First-principles data

Formula & Symmetry & Case & Method & Remark & Result & measured \\
\hline
W$_{3}$Mo$_{5}$ & C2 & biaxial ε$_{∥}$ = +2.4%, (001) plane & DFT (LDA) & - & density of states within about 0.2 eV of the Fermi level 0.601 states/eV per atom & - \\
PtNiGeSi & Pmn21 & +1.2% biaxial strain in the (001) plane & DFT-PBEsol & - & density of states within about 0.2 eV of the Fermi level 0.267 states/eV per atom; energy relative to the unstrained cell 3.109 meV/atom; mean in-plane stress, positive in tension 2.946 GPa & - \\
Mn$_{2}$Fe$_{2}$N & Cmmm & - & MACE-MPA-0 (machine-learned potential) & - & energy of formation -0.11 eV/atom & - \\
NbSiP & P4/nmm & - & DFT (r2SCAN) & - & lowest optical phonon at the zone centre (negative if imaginary) 107.2 cm⁻¹ & - \\
HfZrSe4 & P-4m2 & - & DFT (r2SCAN) & - & volume 24.0 Å³/atom & - \\
monoclinic LiYO$_{2}$ & - & biaxial ε$_{∥}$ = -2.4%, (001) plane & HSE06@PBE & - & calculated smallest direct gap 5.851 eV & - \\
YAgSb2 & P4/nmm & - & DFT (LDA) & - & density of states within about 0.2 eV of the Fermi level 0.282 states/eV per atom & - \\
Fe$_{3}$C & Pnma & biaxial ε$_{∥}$ = -2.4%, (001) plane & revPBE & - & density of states within about 0.4 eV of the Fermi level 0.838 states/eV per atom; spin polarisation near the Fermi level -13.01 %; largest spin moment on one atom 1.887 μB & - \\
rock-salt TiN & Fm-3m & - & DFT-PBE & without LO-TO splitting & top optical phonon 507 cm-1 & - \\
AgO$_{4}$I & I$\bar{4}$2m & biaxial ε$_{∥}$ = +0.5%, (001) plane & vdW-DF-C09 & - & lowest optical phonon at the zone centre (negative if imaginary) 79.12 cm⁻¹ & - \\
K$_{2}$SeBr$_{6}$ & Fm$\bar{3}$m & - & DFT (r2SCAN) & - & lattice constant a 10.49 Å; density 3.663 g/cm³; mean distance to the nearest neighbour 2.830 Å & a = 10.36 Å (K2PtCl6 type) \\
GaB$_{3}$N$_{2}$P$_{2}$ & Imm2 & biaxial ε$_{∥}$ = +0.8%, (010) plane & DFT (LDA) & - & calculated smallest direct gap 1.697 eV & - \\